| Compound | Space group | Functional | Remark | Theoretical band gap [eV] |
|---|---|---|---|---|
| Ho7FeI12 | R-3 | r²SCAN+rVV10 | 4f levels left out | 0.19 |